{"compound": "CoNi2Ge", "space_group": "P4/mmm", "method": "LDA", "magnetization M [μ_B/atom]": 0.17}
{"compound": "GaAl4N2P3", "space_group": "I-4m2", "method": "GGA-PBEsol", "mean atomic volume [A^3/atom]": 15.7}
{"compound": "GaAl4BP6", "space_group": "P3m1", "method": "MGGAC", "conduction-band effective mass [m_0]": 0.24}
{"compound": "SrVFeP2", "space_group": "I-4m2", "method": "LDA", "mean density of states in a window of roughly ±0.2 eV centred on E_F [states/eV per atom]": 0.905, "electron spin polarization in an energy window around E_F [%]": -12.04, "largest single-site spin moment (m_max) [μ_B]": 1.389}
{"compound": "MoIrCo5Al", "space_group": "Amm2", "system": "(100) plane strained biaxially by -0.5%", "method": "LDA", "calculated band gap [eV]": 0.00}
{"compound": "ScSeF", "space_group": "P63mc", "method": "GGA-PBEsol", "lowest Γ-point phonon frequency excluding acoustic modes (imaginary reported as negative) [cm⁻¹]": 66.61, "average high-frequency dielectric constant": 6.990, "orientationally averaged refractive index in the long-wavelength limit": 2.644}
{"compound": "FeCo9Pd2", "space_group": "P3m1", "method": "GGA-PBEsol", "mean density of states in a window of roughly ±0.4 eV centred on E_F [states/eV per atom]": 0.994, "electron spin polarization in an energy window around E_F [%]": -51.06, "polycrystalline shear modulus in the Voigt-Reuss-Hill approximation [GPa]": 82.94, "E_VRH [GPa]": 221.9, "elastic constant C11 [GPa]": 373.0, "elastic constant C12 [GPa]": 186.4}
{"compound": "MnCo2Ga3", "space_group": "P4/mmm", "system": "lattice parameters set to MnCo2Al3 values", "method": "PBEsol+DMFT", "maximum PM-phase persistent d-shell moment [μ_B]": 2.100, "maximum instantaneous local moment of a d shell [μ_B]": 2.687}